Calculated properties

NbWSi4 [C2/m], +0.75% biaxial strain in the (100) plane by PET-OMat-S (machine-learned potential) -> average volume per atom 14.4 A^3/atom
Ti2MoCu3 [P3m1] by EAM (force field) (remark: doubtful: it relaxed to a cell whose proportions differ from the given one's by over 8%) -> average volume per atom 15.2 A^3/atom
Ga4Al2P5Sb [Pm] by PET-MAD-S 1.6 (machine-learned potential) -> average volume per atom 21.7 A^3/atom
TiSiC2 [P6_3mc] by PBEsol -> average volume per atom 11.5 A^3/atom
Ti4CrAlN2 [P-6m2] by PBEsol -> average volume per atom 12.5 A^3/atom
Pb2HfSnO6 [P4/mmm] by PBE -> average volume per atom 14.2 A^3/atom
RuMoCN [P-6m2] by PBEsol -> average volume per atom 9.9 A^3/atom
Hg3ZnCdSeTe4 [Cm] by Stillinger-Weber (force field) -> average volume per atom 31.4 A^3/atom